Crystal & Symmetry & Functional & Result \\
\hline
Ge1 In2 S1 & I$\bar{4}$2d, #122 & r²SCAN with spin–orbit coupling & energy separation between the VBM and the split-off band 0.13 eV; valence-band spin splitting Δ$_{v}$ 43 meV; valence-band spin-splitting coefficient α 0.30 eV Å; conduction band spin-splitting energy 0.00 meV; CB spin-splitting coefficient α 0.28 eV Å \\
Ca1 O6 Sr2 Te1 & Fm$\bar{3}$m, #225 & r²SCAN with spin–orbit coupling & energy separation between the VBM and the split-off band 0.018 eV; valence-band spin splitting Δ$_{v}$ 0.00 meV; valence-band spin-splitting coefficient α 0.00 eV Å; conduction band spin-splitting energy 0.00 meV; CB spin-splitting coefficient α 0.00 eV Å \\
F6 K1 Na1 Pt1 & P312, #149 & r²SCAN with spin–orbit coupling & energy separation between the VBM and the split-off band 0.69 eV; valence-band spin splitting Δ$_{v}$ 6 meV; conduction band spin-splitting energy 29 meV \\
Mg2 Si1 & Fm$\bar{3}$m, #225 & r²SCAN with spin–orbit coupling & energy separation between the VBM and the split-off band 0.032 eV; valence-band spin splitting Δ$_{v}$ 0.00 meV; valence-band spin-splitting coefficient α 0.00 eV Å; conduction band spin-splitting energy 0.00 meV; CB spin-splitting coefficient α 0.00 eV Å \\
Br1 Cu1 I3 In1 & P1, #1 & r²SCAN with spin–orbit coupling & energy separation between the VBM and the split-off band 0.30 eV; valence-band spin splitting Δ$_{v}$ 9 meV; valence-band spin-splitting coefficient α 0.19 eV Å; conduction band spin-splitting energy 6 meV; CB spin-splitting coefficient α 0.30 eV Å \\